Computed values

- amorphous InGaZnO₄ (a-InGaZnO₄), Zn atom (bonded to 5 O; 3.62 Å from the defect) at an O vacancy (charge 0; the missing O was bonded to 3 In and 1 Ga; nearest metals Ga at 1.4 Å, In at 1.9 Å, In at 2.2 Å, In at 2.6 Å and Ga at 3.4 Å): HSE06 on r²SCAN geometries (remark: such values missed their lab check; a learned potential made the glass) QCC C_Q for Zn-67 25.6 MHz